Simulation summary

crystal	space group	method	calculated least direct gap [eV]
BeNaP	P4/nmm, #129	r²SCAN+rVV10	1.99